Crystal; System; Method; Remark; O K-edge absorption onset at a cross section of 0.25 Mb [eV]; O K-edge XAS centroid (528–548 eV) [eV]; Photon energy of the 1st of 3 absorption maxima at the oxygen K edge [eV]; Energy of the 2nd of 3 peaks in the O K-edge XANES [eV]; O K-edge absorption peak energy (3rd of 3 peaks) [eV]
amorphous InGaZnO4 with a low mass density of 5.24 g cm⁻³; O atom (neighbours Ga at 1.88 Å (which has 4 O), Ga at 1.90 Å (4 O), Zn at 1.98 Å (4 O)), no defects, quench #2, broadening = 1 eV, energy calibrated to expt. ZnO peak; LAK with a full core hole on r²SCAN geometries; "such values missed their lab check; a learned potential made the glass"; 532.20; 538.47; 534.7; 538.2; 543.9